Computed values

According to GGA-PBEsol, tetragonal Cu4MoPt5(101) (space group P4/mmm) (5.4-Å-thick slab) has a calculated Eg of 0.00 eV.
At the LDA level, a nanosheet of monoclinic S4SnZr (space group C2/m) (1-layer) shows an ionization energy of 6.85 eV.